compound	functional	remark	result
amorphous SiO₂/Al₂O₃-doped HfO₂ (17.6 mol% SiO₂ and 3.6 mol% Al₂O₃)	r2SCAN+rVV10	a learned potential made the glass	mean Born charge of Al 2.97 e; mean Born charge of Hf 4.87 e; mean Born charge of O -2.30 e; mean Born charge of Si 3.54 e
amorphous HfO₂-La₂O₃-Sc₂O₃ (26.2 mol% La₂O₃ and 15.6 mol% Sc₂O₃, balance HfO₂)	r2SCAN+rVV10	a learned potential made the glass	mean Born charge of Hf 4.83 e; mean Born charge of La 4.19 e; mean Born charge of O -2.55 e; mean Born charge of Sc 3.67 e
amorphous N₀.₄₆Si₀.₄₆H₀.₀₈ (ρ = 2.984 g/cm³)	r2SCAN+rVV10	a learned potential made the glass	mean Born charge of H -0.48 e; mean Born charge of N -2.72 e; mean Born charge of Si 2.80 e
amorphous C₀.₅Si₀.₅ (ρ = 2.86 g/cm³)	r2SCAN+rVV10	a learned potential made the glass	mean Born charge of C -2.72 e; mean Born charge of Si 2.72 e
amorphous Li₂O-doped SiO₂ (16.3 mol% Li₂O)	r2SCAN+rVV10	a learned potential made the glass	mean Born charge of Li 1.05 e; mean Born charge of O -1.62 e; mean Born charge of Si 3.15 e
amorphous Al₂O₃-doped TiO₂ (15.6 mol% Al₂O₃)	r2SCAN+rVV10	a learned potential made the glass	mean Born charge of Al 3.28 e; mean Born charge of O -2.45 e; mean Born charge of Ti 5.04 e
amorphous MgO-doped Al₂O₃ (23 mol% MgO)	r2SCAN+rVV10	a learned potential made the glass	mean Born charge of Al 2.72 e; mean Born charge of Mg 2.03 e; mean Born charge of O -1.83 e
amorphous Al52Hf24Zr16Ti8 oxide	r2SCAN+rVV10	a learned potential made the glass	mean Born charge of Al 2.95 e; mean Born charge of Hf 4.78 e; mean Born charge of O -2.19 e; mean Born charge of Ti 4.46 e; mean Born charge of Zr 4.83 e
amorphous Se₉₃Ge₇	r2SCAN+rVV10	a learned potential made the glass	mean Born charge of Ge 2.34 e; mean Born charge of Se -0.18 e
amorphous HfO₂-Sc₂O₃ (30.7 mol% Sc₂O₃, balance HfO₂)	r2SCAN+rVV10	a learned potential made the glass	mean Born charge of Hf 4.91 e; mean Born charge of O -2.48 e; mean Born charge of Sc 3.78 e
amorphous Si66Mg34 oxide	r2SCAN+rVV10	a learned potential made the glass	mean Born charge of Mg 2.03 e; mean Born charge of O -1.65 e; mean Born charge of Si 3.11 e
amorphous Se₅₅Ge₂₅Sb₁₄Ga₆	r2SCAN+rVV10	a learned potential made the glass	mean Born charge of Ga 2.62 e; mean Born charge of Ge 2.19 e; mean Born charge of Sb 2.64 e; mean Born charge of Se -1.95 e
amorphous Hf₀.₈₅Sc₀.₁₅OxNy (N/(N+O) = 0.5)	r2SCAN+rVV10	a learned potential made the glass	mean Born charge of Hf 4.86 e; mean Born charge of N -3.37 e; mean Born charge of O -2.74 e; mean Born charge of Sc 3.73 e
amorphous Hf₀.₇Al₀.₂₂Zr₀.₀₈OxNy (N/(N+O) = 0.3)	r2SCAN+rVV10	a learned potential made the glass	mean Born charge of Al 2.99 e; mean Born charge of Hf 4.81 e; mean Born charge of N -3.11 e; mean Born charge of O -2.52 e; mean Born charge of Zr 5.08 e
amorphous SnO₂-In₂O₃-ZrO₂-GeO₂ (21.2 mol% In₂O₃, 17 mol% ZrO₂ and 7.3 mol% GeO₂, balance SnO₂)	r2SCAN+rVV10	a learned potential made the glass	mean Born charge of Ge 3.68 e; mean Born charge of In 3.37 e; mean Born charge of O -2.17 e; mean Born charge of Sn 4.10 e; mean Born charge of Zr 5.03 e
amorphous Hf51Al34Ti15 oxide	r2SCAN+rVV10	a learned potential made the glass	mean Born charge of Al 3.08 e; mean Born charge of Hf 4.89 e; mean Born charge of O -2.30 e; mean Born charge of Ti 4.56 e